formula  space group  system  method  remark  result
TaSSe  P63mc  -  vdW-DF-C09  -  near-Fermi-level density of states (DOS, window half-width ≈ 0.2 eV) 0.810 states/eV per atom
δ′-NbN  #194  (10-10) facet, thickness t = 10.3 Å  DFT (PBEsol)  -  near-Fermi-level density of states (DOS, window half-width ≈ 0.2 eV) 0.525 states/eV per atom
InAlAsSb  R3m  (11-20) surface, 7.9 Å film  WC  -  near-Fermi-level density of states (DOS, window half-width ≈ 0.2 eV) 0.268 states/eV per atom
orthorhombic WMo  #65  (010) facet, thickness t = 4.4 Å  DFT (PBEsol)  -  near-Fermi-level density of states (DOS, window half-width ≈ 0.2 eV) 1.020 states/eV per atom
hcp Cd  P63/mmc  (10-11) surface, 7.1 Å film  DFT (PBE)  doubtful: the cells may differ in a second way, such as a distortion that only some of them made, so their differences needn't come from the stated change  near-Fermi-level density of states (DOS, window half-width ≈ 0.2 eV) 0.390 states/eV per atom
NiO  -  (001) film, about 8 Å thick, with Mg for the outermost Ni  WC  -  near-Fermi-level density of states (DOS, window half-width ≈ 0.2 eV) 0.213 states/eV per atom; DOS spin polarization near EF -7.35 %; largest on-site spin moment 1.433 μB
bcc Ta  -  (111) facet, thickness t = 6.6 Å  DFT (PBE)  -  near-Fermi-level density of states (DOS, window half-width ≈ 0.2 eV) 1.149 states/eV per atom
WMoSi4  Cmmm  (010) surface, 3.9 Å film  RPBE  -  near-Fermi-level density of states (DOS, window half-width ≈ 0.2 eV) 1.101 states/eV per atom
orthorhombic NiIrSi2  #31  (100) facet, thickness t = 6.9 Å  DFT (PBEsol)  -  near-Fermi-level density of states (DOS, window half-width ≈ 0.2 eV) 0.548 states/eV per atom
tetragonal CaFe2PAs  #107  (100) facet, thickness t = 5.8 Å  DFT (PBE)  doubtful  near-Fermi-level density of states (DOS, window half-width ≈ 0.2 eV) 0.976 states/eV per atom
β-MnB  -  (001) facet, thickness t = 8.2 Å  DFT (r2SCAN)  -  near-Fermi-level density of states (DOS, window half-width ≈ 0.2 eV) 0.473 states/eV per atom; DOS spin polarization near EF -18.42 %; largest on-site spin moment 3.291 μB
Zr2Si  I4/mcm  (101) surface, 8.2 Å film  AM05  -  near-Fermi-level density of states (DOS, window half-width ≈ 0.2 eV) 0.854 states/eV per atom